compound	symmetry	case	functional	result
ZnTiN2	Pna21	Bi on Ti's site	the study of a defect (r2SCAN, against HSE06's band edges)	defect's formation energy in mid-gap, under the growth that favours it 3.14 eV
Cu2ZnSiTe2Se2	C2	Sb on Si's site	the study of a defect (r2SCAN, against HSE06's band edges)	defect's formation energy in mid-gap, under the growth that favours it 0.98 eV
Bi$_2$OS$_2$	P4/nmm, tetragonal	interstitial copper	the study of a defect (r2SCAN+rVV10, against HSE06's band edges)	defect's formation energy in mid-gap, under the growth that favours it 0.15 eV; interstitial's formation energy in mid-gap, from its element 0.09 eV
BeSe$_4$Zn$_3$	P$\bar{4}$3m, cubic	titanium replacing zinc	the study of a defect (r2SCAN, against HSE06's band edges)	defect's formation energy in mid-gap, under the growth that favours it 1.14 eV
Ag$_2$Br$_4$Mg	I$\bar{4}$2m, tetragonal	selenium replacing bromine	the study of a defect (r2SCAN+rVV10, against HSE06's band edges, with one trapped carrier's self-interaction removed)	defect's formation energy in mid-gap, under the growth that favours it 0.84 eV
WZ indium phosphide	-	silicon replacing phosphorus	the study of a defect (r2SCAN, against HSE06's band edges)	defect's formation energy in mid-gap, under the growth that favours it 0.98 eV
ordered Mg$_{0.25}$Hg$_{0.75}$Se	P$\bar{4}$3m, cubic	interstitial gold	the study of a defect (r2SCAN+rVV10, against HSE06's band edges)	defect's formation energy in mid-gap, under the growth that favours it 0.27 eV; interstitial's formation energy in mid-gap, from its element 0.27 eV
titanium disulfide (TiS$_2$)	R$\bar{3}$m, rhombohedral	interstitial oxygen	the study of a defect (r2SCAN+rVV10, against HSE06's band edges)	defect's formation energy in mid-gap, under the growth that favours it 1.53 eV; interstitial's formation energy in mid-gap, from its element -1.48 eV